Tl2AcAgTe3 (R3m) by HSE06 -> calculated band gap Eg 1.4 eV
monoclinic hafnia (No. 14) by r2SCAN -> magnetic moment 0.0 μB per atom
YPtAs (F-43m) by r2SCAN -> magnetic moment 0.0 μB per atom
NiCoScSi2 (No. 119) by PBEsol -> volumetric mass density 5.44 g/cc, N(EF) 0.74 per eV per atom